Calculations on TaTiAl10 in P312 with DFT-PBE yield a DOS near EF (about ±0.4 eV) of 0.591 states/eV per atom. With DFT-PBEsol, we obtain for Zr2Ni2ZnGe in Amm2 (uniaxial strain ∥ [010]: +2%, transverse dimensions constant) a DOS near EF (about ±0.4 eV) of 1.038 states/eV per atom and a highest spin magnetic moment among all atomic sites of 0.001 μB. Calculations on HfTiV4H8 in I-4 (at a pressure of 4 GPa) with DFT-PBE yield a DOS near EF (about ±0.4 eV) of 0.507 states/eV per atom. Calculations on HfMoCN in P-6 (at a pressure of 4 GPa) with DFT-PBEsol yield a DOS near EF (about ±0.4 eV) of 0.311 states/eV per atom. With DFT (LDA), we obtain for RbAg4In6 in P-6m2 (at a pressure of 4 GPa) a DOS near EF (about ±0.4 eV) of 0.314 states/eV per atom. With DFT-PBEsol, we obtain for magnetite (Fe3O4) in Fd-3m a DOS near EF (about ±0.4 eV) of 0.507 states/eV per atom, an electron spin polarization in an energy window around EF of -67.14 % and a highest spin magnetic moment among all atomic sites of 3.480 μB. When Fe3O4 (Fd-3m) is measured, the ordered moment is 3.6 μB (single crystal, for Fe, 298 K, B (octahedral) site, possibly 1.2% Ti, room temperature uncertain). Calculations on TaSi3C4 in P3m1 (uniaxial [11-20] strain of -3%) with DFT-r2SCAN yield a DOS near EF (about ±0.4 eV) of 0.136 states/eV per atom, an E_strained − E_unstrained of 13.63 meV/atom and a uniaxial normal stress (compression negative) of -13.24 GPa. Calculations on YSc2As3 in P4/mmm with BLYP yield a DOS near EF (about ±0.4 eV) of 0.121 states/eV per atom. With DFT-r2SCAN, we obtain for WNb3S8 in P-6m2 ((0001) in-plane biaxial strain of +2%, no out-of-plane cell relaxation) (remark: doubtful) a DOS near EF (about ±0.4 eV) of 0.510 states/eV per atom. With MS2, we obtain for TiV3O8 in C2/m a DOS near EF (about ±0.4 eV) of 0.234 states/eV per atom, an electron spin polarization in an energy window around EF of 98.67 % and a highest spin magnetic moment among all atomic sites of 0.994 μB. Calculations on Ni4Cu3In7 in P3m1 (at a pressure of 10 GPa) with DFT-PBEsol (remark: doubtful) yield a DOS near EF (about ±0.4 eV) of 0.745 states/eV per atom. Calculations on WCrAl10 in P312 with DFT (LDA) yield a DOS near EF (about ±0.4 eV) of 0.236 states/eV per atom. With DFT-PBE, we obtain for NbMo3S8 in P-6m2 a DOS near EF (about ±0.4 eV) of 0.190 states/eV per atom. Calculations on Ta2WMoAl12 in Pmmm (strained +4.5% in shear between [001] and [010]) with DFT (LDA) (remark: doubtful) yield a DOS near EF (about ±0.4 eV) of 0.377 states/eV per atom. With DFT-PBEsol, we obtain for Ta3Mo2CrN6 in C2/m a DOS near EF (about ±0.4 eV) of 0.391 states/eV per atom. Calculations on rock-salt VO in Fm-3m (-3% biaxial strain in the (110) plane) with AM05 yield a DOS near EF (about ±0.4 eV) of 0.721 states/eV per atom and a highest spin magnetic moment among all atomic sites of 1.554 μB. Calculations on Hf4CN2 in Cmme with DFT-PBEsol yield a DOS near EF (about ±0.4 eV) of 0.467 states/eV per atom. With optB86b-vdW, we obtain for HfNbO4 in I41md a DOS near EF (about ±0.4 eV) of 0.517 states/eV per atom. Calculations on WTaSeTe3 in Pm with LAK yield a DOS near EF (about ±0.4 eV) of 0.369 states/eV per atom. With DFT-PBE, we obtain for Hf3TiN4 in P21/m (+1.2% biaxial strain parallel to (100)) a DOS near EF (about ±0.4 eV) of 0.326 states/eV per atom. With WC, we obtain for Ni4GeSi3 in P21 a DOS near EF (about ±0.4 eV) of 0.299 states/eV per atom. Calculations on WFe in Cmmm (-2% uniaxial strain along [001]) with revPBE yield a DOS near EF (about ±0.4 eV) of 0.780 states/eV per atom and a highest spin magnetic moment among all atomic sites of 1.975 μB. Calculations on AlB6N4As3 in Cm with DFT-PBEsol yield a DOS near EF (about ±0.4 eV) of 0.134 states/eV per atom. Calculations on Sb2PI in P3m1 (at a pressure of 3 GPa) with r2SCAN+D3(BJ) yield a DOS near EF (about ±0.4 eV) of 0.381 states/eV per atom.